At the PBEsol ΔSCF on HSE06 geometries level, a Si atom (bonded to 3 Si at 2.31 to 2.33 Å and 1 Sb at 2.54 Å; bonded to the added Sb; 2.1 Å into the Si from the Si/SiO2 interface at the channel's upper face) at a Si dangling bond (backed by two Si and one O) with Sb in place of the Si (charge 0; 0.3 Å into the Si from the Si/SiO2 interface at the channel's upper face) in a stack of (001) silicon with HfO2 over an interlayer of SiO2 (remark: atoms' shifts narrowly missed their lab check; one small model of the interface; the frozen core made Si's shifts 12% too large in test molecules) shows a core-level Si 2p binding-energy shift (relative to the mean line inside the Si without the defect) of -0.32 eV, an initial-state part of the Si 2p shift (relative to the mean line inside the Si without the defect) of -0.38 eV and a final-state (screening) part of the Si 2p shift (relative to the mean line inside the Si without the defect) of 0.06 eV.

According to PBEsol ΔSCF on r²SCAN geometries, the Ag_i defect in 4H-SiC in P6_3mc (4H polytype, charge +1, atom: Si with 4 C at 1.80 to 2.07 Å and 1 Ag at 2.26 Å, 2.3 Å from the defect) (remark: such values missed their lab check; the frozen core may make Si's shifts 10 to 20% too large) has a core-level Si 2p binding-energy shift (relative to the same site in the perfect crystal) of 0.74 eV and a core-level Si 2p binding-energy shift (relative to the mean over Si's sites in the perfect crystal) of 0.76 eV.

According to HSE06 ΔSCF, a Si atom (bonded to 3 O at 1.65 to 1.69 Å and 1 Si at 2.56 Å; 1.4 Å from the defect's centre; 5.6 Å into the amorphous SiO2 from the interface at the Si face (0001) of 4H-SiC) at an O vacancy (charge 0; 5.4 Å into the amorphous SiO2 from the interface at the C face (000-1) of 4H-SiC) in a stack of nitrided SiO2 on the polar faces of 4H-SiC (remark: atoms' shifts narrowly missed their lab check; one small model of the interface; the frozen core made Si's shifts 12% too large in test molecules) has a core-level Si 2p binding-energy shift (relative to the same atom without the defect) of -0.49 eV.

According to PBEsol ΔSCF on HSE06 geometries, a Si atom (bonded to 1 H at 1.61 Å, 1 Si at 2.31 Å and 3 Ge at 2.36 to 2.62 Å; bonded to the added H; 8.0 Å into the Si0.5Ge0.5 from the other interface) at interstitial H (charge -1; 7.9 Å into the Si0.5Ge0.5 from the interface) in a stack of heteroepitaxial Si0.5Ge0.5 on Si(001) constrained to the substrate's in-plane lattice constant (remark: atoms' shifts narrowly missed their lab check; one small model of the interface; the frozen core made Si's shifts 12% too large in test molecules) has a core-level Si 2p binding-energy shift (relative to the same atom without the defect) of -0.43 eV, an initial-state part of the Si 2p shift (relative to the same atom without the defect) of -0.49 eV and a final-state (screening) part of the Si 2p shift (relative to the same atom without the defect) of 0.06 eV.

According to r²SCAN ΔSCF on HSE06 geometries, a Si atom (bonded to 3 N at 1.73 to 1.80 Å; 1.7 Å from the defect's centre; 4.5 Å into the amorphous Si3N4 from the interface at the Ga face (0001) of GaN) at an N vacancy (charge 0; spin moment 1 μB; 3.4 Å into the amorphous Si3N4 from the interface at the Ga face (0001) of GaN) in a stack of Si3N4 on the polar faces of GaN (remark: atoms' shifts narrowly missed their lab check; one small model of the interface; the mean of any spin-split line; the frozen core made Si's shifts 12% too large in test molecules) has a core-level Si 2p binding-energy shift (relative to the same atom without the defect) of -0.87 eV.

According to r²SCAN ΔSCF on HSE06 geometries, a Si atom (bonded to 3 Si at 2.33 to 2.38 Å; 2.1 Å from the defect's centre; 3.0 Å into the Si from the interface) at a Si vacancy (charge -2; 2.9 Å into the Si from the interface) in a stack of SiO2 on Si(110) (remark: atoms' shifts narrowly missed their lab check; one small model of the interface; the frozen core made Si's shifts 12% too large in test molecules) has a core-level Si 2p binding-energy shift (relative to the same atom without the defect) of -1.31 eV.

At the HSE06 ΔSCF level, a Si atom (bonded to 1 O at 1.65 Å, 2 Si at 2.32 to 2.35 Å and 1 Sb at 2.63 Å; bonded to the added Sb; 0.6 Å into the Si0.75Ge0.25 from the Si0.75Ge0.25/SiO2 interface at the channel's lower face) at a Si dangling bond (backed by two Ge and one Si) with Sb in place of the Si (charge 0; 0.2 Å into the Si0.75Ge0.25 from the Si0.75Ge0.25/SiO2 interface at the channel's lower face) in a stack of HfO2/SiO2 on strained Si0.75Ge0.25(001) with the in-plane lattice constant of Si (remark: atoms' shifts narrowly missed their lab check; one small model of the interface; the alloy is an ordered stand-in; the frozen core made Si's shifts 12% too large in test molecules) shows a core-level Si 2p binding-energy shift (relative to the mean line inside the Si0.75Ge0.25 without the defect) of 0.91 eV.